Calculated properties

When elpasolite K2NaInF6 is calculated with r²SCAN, the shear modulus is 25.6 GPa, the Young's modulus is 64.9 GPa, the Poisson ratio is 0.27, the density is 3.52 g/cm³, the hydrostatic bulk modulus is 46.4 GPa and the universal anisotropy index is 0.60.

We ran r2SCAN+rVV10 on CsYbInSe3 (space group Cmcm) and found that its calculated band gap is 0.00 eV.

We ran r2SCAN+U on NiCoP2O7 (space group C2, monoclinic) and found that its mean electron mass is 38.00 electron masses.

We ran r²SCAN on YZr2Ti2 (space group P4/mbm, tetragonal) and found that its absorption of a small sphere in water (400 to 700 nm) is 13 μm²/μm³ and its absorption of a small sphere in water (700 to 1350 nm) is 4.0 μm²/μm³.